Computed values

VIr4Pd3 [#139] / GGA-PBEsol / elastic constant C33: 424.6 GPa / elastic constant C44: 169.3 GPa / Poisson's ratio (Hill average): 0.285 / longitudinal speed of sound in a polycrystal: 5.387 km/s / transverse speed of sound in a polycrystal: 2.952 km/s / elastic Debye temperature: 406.5 K
RuNi2Cu2Al5 [P4mm] / r²SCAN / elastic constant C33: 265.3 GPa / elastic constant C44: 115.7 GPa / Poisson's ratio (Hill average): 0.264 / longitudinal speed of sound in a polycrystal: 6.731 km/s / transverse speed of sound in a polycrystal: 3.813 km/s / elastic Debye temperature: 543.2 K
HgScAu [#189] / r²SCAN / elastic constant C33: 98.23 GPa / elastic constant C44: 35.12 GPa / Poisson's ratio (Hill average): 0.367 / longitudinal speed of sound in a polycrystal: 3.396 km/s / transverse speed of sound in a polycrystal: 1.555 km/s / elastic Debye temperature: 192.0 K
Nb2Rh2AlSb [I-42d] / GGA-PBEsol / elastic constant C33: 256.5 GPa / elastic constant C44: 78.43 GPa / Poisson's ratio (Hill average): 0.318 / longitudinal speed of sound in a polycrystal: 5.765 km/s / transverse speed of sound in a polycrystal: 2.979 km/s / elastic Debye temperature: 376.4 K